DFT results

Cs2Mg2AsSb (space group P4mm) | r²SCAN | electron band mass 0.36 m_0